DFT results

GaInAsSb (R3m, #160) by SCAN (remark: doubtful: it includes the strain energy of another functional's geometry) -> energy of formation -0.24 eV/atom
CuCo6Ni5 (P3m1, #156) by EAM (force field) (remark: without LO-TO splitting) -> top optical phonon 314 cm-1
BiSbSe3, sheet by r2SCAN+D3(BJ) (remark: doubtful) -> ionization energy 5.89 eV
Cd6SSe5 (Cm, #8) by PBE0 -> theoretical band gap 2.19 eV
Nb2O5 (I4/mmm, #139) by GGA-PBEsol -> density 3.395 g/cm³, mean distance to the nearest neighbour 1.898 Å, lattice constant a 5.210 Å, lattice constant c 9.581 Å, mean distance from the Nb site to its 5 nearest neighbours 1.906 Å; vs experiment: Nb2O5 (phase not stated): density = 4.47 g/cm³ (given as specific gravity)
Hf3ZrC2N2 (C2/m, #12), (001)-plane biaxial strain: -1.2% by PET-OMat-S (machine-learned potential) -> energy relative to the unstrained cell 5.963 meV/atom, mean in-plane stress, positive in tension -6.590 GPa
Zn3S2Te (I-4m2) by GGA-PBE -> lattice constant a 4.037 Å, lattice constant c 16.97 Å, density 4.658 g/cm³, mean distance to the nearest neighbour 2.432 Å, shortest distance from Zn to its first shell of neighbours 2.393 Å, longest distance from Zn to its first shell of neighbours 2.614 Å
ScCr6Ge6 (P6/mmm, #191) by GGA-PBE -> largest spin moment on one atom 0.000 μB